Computed values

| Compound | Symmetry | Case | Method | Remark | Ca 2p core-level shift relative to the perfect crystal [eV] |
|---|---|---|---|---|---|
| CaF2 | Fm-3m | vacancy of F, charge +1, atom: Ca with 7 F at 2.25 to 2.31 Å, 2.5 Å from the defect | HSE06 ΔSCF on r2SCAN geometries | such values missed their lab check, which had only other elements | 0.44 |